Computed values

## Th3N4 (space group I-43d, No. 220)
r²SCAN results
formation energy: -1.7 eV atom⁻¹
lab value: Th3N4 (R-3m): formation enthalpy -1298 kJ/mol, or -1.9218 eV/atom (298 K)